DFT results

Formula & Symmetry & System & Theory & Remark & Result \\
\hline
monoclinic NiMnLa₂O₆ & - & (010) surface plane, t_film = 8.1 Å & HSE & - & mean distance to the nearest neighbour 1.974 Å; distance between the film's outermost nuclei 7.482 Å; shortest distance between two atoms 1.788 Å \\
WCo & R-3m & (11-20) surface, 8.0 Å film & PBEsol+DMFT & - & largest lasting moment of a d shell in the paramagnet 0.496 μB; largest instantaneous moment of a d shell 1.552 μB; mass enhancement of the quasiparticles 1.603 \\
W₄V₈Zr₄CN₇ & No. 42 & - & HSE & - & density of states within about 0.4 eV of the Fermi level 0.340 states/eV per atom \\
WAg₂Se₄ & No. 121 & - & rVV10 & doubtful & mean electron effective mass 0.62 electron masses \\
Ti3Co & Cmcm & neutral O interstitial, 24-atom cell, Co-rich & GGA-PBEsol & - & formation energy -3.6 eV \\
CsLiPbSe2 & C2/m & (001) surface, 9.8 Å film & HSE03+SOC & - & calculated band gap 1.8 eV \\
Sb₂STe₂ & No. 166 & free-standing 2D crystal, layer count 1 & LDA & - & mean electron effective mass 0.09 electron masses \\
TaMnPt2 & I4/mmm & (100) surface, 5.8 Å film & GGA-PBEsol & - & mean distance to the nearest neighbour 2.702 Å; distance between the film's outermost nuclei 4.228 Å; shortest distance between two atoms 2.649 Å \\
BiSnSe₃ & No. 11 & (010) surface plane, t_film = 4.0 Å & LDA & doubtful: the gap is so narrow that the bands may be crossed or inverted & calculated smallest direct gap 0.060 eV \\
PbHgSSe & P3m1 & Ga substituting for Pb, 1 in 9 & GGA-PBEsol & doubtful & substitution energy 0.5 eV \\
Cu₃ScY₂ & No. 123 & (110) surface plane, t_film = 9.5 Å & MACE-MPA-0 (machine-learned potential) & - & surface energy 1.0 J/m² \\
PdCs₂S₂ & No. 36 & (100) surface plane, t_film = 7.4 Å & r2SCAN+D3(BJ) & - & ionization potential 2.7 eV \\
Rh₃La₂Ge & No. 194 & (10-10) surface plane, t_film = 14.6 Å & GGA-PBEsol & - & density of states within about 0.2 eV of the Fermi level 0.677 states/eV per atom \\
Hf₄K₃CsTe₈ & No. 160 & - & HSE & - & density of states within about 0.4 eV of the Fermi level 0.395 states/eV per atom; energy of mixing from KHfTe2 and CsHfTe2 in the R3m structure 8.153 meV/atom \\
In4AlN2As3 & Cm & - & GAM & - & density of states within about 0.4 eV of the Fermi level 0.124 states/eV per atom \\
ZnAgSr₂ & No. 123 & neutral zinc-site vacancy, 32-site supercell & GGA-PBEsol & - & density of states within about 0.4 eV of the Fermi level 0.753 states/eV per atom \\
SrCaCuSb & I-4m2 & - & r²SCAN & - & calculated band gap 0.3 eV \\
TaCo4Al3 & I4/mmm & (100) surface, 6.1 Å film & r²SCAN & - & mean distance to the nearest neighbour 2.461 Å; distance between the film's outermost nuclei 4.161 Å; shortest distance between two atoms 2.394 Å \\
LiMgN & F-43m & (110) surface, 3.5 Å film & LDA & - & ionization potential 3.6 eV \\
Pt12Pd3Ga & P4/mmm & - & r2SCAN+SOC & - & density of states within about 0.4 eV of the Fermi level 1.137 states/eV per atom \\
Zr2Pd2AlSb & I-42d & - & LDA & doubtful & mean electron effective mass 0.60 electron masses \\
YZrAs & - & (100) film, about 8 Å thick (on the ordered crystal's own axes) & HISS & - & work function 3.7 eV \\
InAuHf & No. 187 & (11-20) surface plane, t_film = 11.7 Å & HSE & doubtful: it includes the strain energy of another functional's geometry & surface energy 1.3 J/m² \\
MnNb₂Ta₂ & No. 139 & scandium substituting for tantalum, 1 in every 10 substituted & r2SCAN+SOC & doubtful: it includes the strain energy of another functional's geometry & substitution energy 0.8 eV \\